Calculated properties

Ba₂SrCu₃O₆ (C2/m), +1.6% biaxial strain in the (100) plane; PET-OMAD-S (machine-learned potential); energy relative to the unstrained structure: 4.944 meV atom⁻¹; ⟨σ_∥⟩ (tension positive): 3.427 GPa
Ca₃Hf₂ZrN₆ (C2/m); SOGGA; harmonic mean of the directional hole effective masses: 0.381 m_0; highest Γ-point phonon frequency of the simulation cell: 616.1 cm^-1; mixing energy relative to CaHfN₂ and CaZrN₂ in the R-3m structure: 0.996 meV atom⁻¹